compound & symmetry & method & result \\
\hline
Bi$_{8}$Te$_{3}$ & R-3m & HSE06+D3 & volume 32.3 A^3/atom \\
RbPSe$_{3}$ & P3$_{1}$21 & perturbation theory (r²SCAN) & electronic dielectric constant supplied to AMSET 5.1 \\